Computed values

| compound | system | functional | remark | initial-state contribution to the O 1s binding energy shift from the average over O atoms in the defect-free film [eV] | initial-state ΔBE(O 1s) vs. the same atom without the defect [eV] |
|---|---|---|---|---|---|
| low-density a-InGaZnO$_4$ (ρ = 4.75 g/cm³) | O atom (bonded to 1 In and 3 Zn; 3.70 Å from the defect) at an O vacancy (charge 0; the missing O was bonded to 2 Ga and 1 Zn; nearest metals Ga at 2.1 Å, Ga at 2.4 Å, Zn at 2.6 Å, In at 3.6 Å and In at 3.6 Å) | r²SCAN | not checked against measurements; a learned potential made the glass; with the core hole its sign may differ | 0.18 | 0.00 |